DFT results

Task: estimate the DFT-r2SCAN result for Ti substituting for Al at the Σ9 (221)[1-10] symmetric tilt grain boundary in CsCl-type NiAl (one solute atom per 0.74 nm²) (remark: not checked against measurements; the cut leaves faces that lie above the crystal's plain ones).
Answer: Rice-Wang change in work of separation per solute atom, solute at its most stable site on either fracture surface (negative if embrittling) 0.20 eV, ΔW_sep per unit area with the solute on its preferred fracture surface, at the most stable site 0.04 J/m² and ΔE_seg,surf vs substitutional site in bulk NiAl, most stable site on either fracture surface, negative if bound -0.33 eV

Q: What does DFT-r2SCAN give for interstitial C at the Si-terminated CoSi₂(111)/Ta-terminated WC-type TaN(0001) coincidence interface (1 solute per 0.86 nm², 7:12 surface unit cell match, twist angle 10.9°, TaN strain -2.2% and -2.2%) (remark: this method missed its lab check; an idealized interface, with no sites tried inside the TaN; the conductor would break within itself first)?
A: The Rice-Wang change in work of separation per solute atom, solute on the CoSi₂ fracture surface (negative if embrittling) is 1.16 eV and the change in Griffith work of interfacial separation due to the solute, per unit area, solute on the CoSi₂ free surface after cleavage is 0.22 J/m².

Q: What does DFT-r2SCAN give for molybdenum substituted for silicon at the Σ11 (113)[11̄0] symmetrical tilt grain boundary in fluorite-structured CoSi₂ (A = 0.94 nm² per solute) (remark: not checked against measurements; the host has moments that may be an artifact; the fracture surfaces are metastable)?
A: The Rice-Wang change in work of separation per solute atom, solute at its most stable site on either fracture surface (negative if embrittling) is -0.49 eV, the ΔW_sep per unit area with the solute on its preferred fracture surface, at the most stable site is -0.08 J/m² and the ΔE_seg,surf vs substitutional site in bulk CoSi₂, most stable site on either fracture surface, negative if bound is -0.76 eV.

Task: estimate the DFT-r2SCAN result for nitrogen at the Σ5 (210)[001] symmetric tilt grain boundary in bcc molybdenum (A = 0.89 nm² per solute) (remark: only its sign was checked against measurements).
Answer: free-surface minus interface segregation energy per solute atom (Rice-Wang, negative = embrittling), with the solute at its as-cleaved surface site -0.41 eV and change in work of separation per area, solute retained at the site exposed by cleavage -0.07 J/m²